DFT results

NaCl-type thorium mononitride(311) surface
functional: DFT-LDA
γ_surf: 1.81 J/m2

PaRu3B(111) surface in Pm-3m
functional: r²SCAN
γ_surf: 2.55 J/m2